Calculations on La2TiO5 (space group Pnma) with HSE06 yield a calculated minimum direct band gap of 5.26 eV and a calculated band gap in the presence of spin-orbit coupling of 5.12 eV.